First-principles data

When a surface Hf atom (bonded to 5 F and 3 O, and to N of the adsorbate; 1.6 Å below the adsorbate-free surface's top heavy atom) beside intact adsorbed N2H4 on surface-fluorinated (-111)-oriented monoclinic HfO<sub>2</sub> (fluorine areal density 18.3 nm⁻²) (coverage 0.76 per nm²) is calculated with r2SCAN on r2SCAN+rVV10 geometries (remark: the surface is metastable, as it has a lower form; a bond of the surface opens), the Bader effective charge of hafnium in the ground state is 2.75 e and the Bader charge on core-ionised Hf, counting the hole's positive charge is 2.92 e.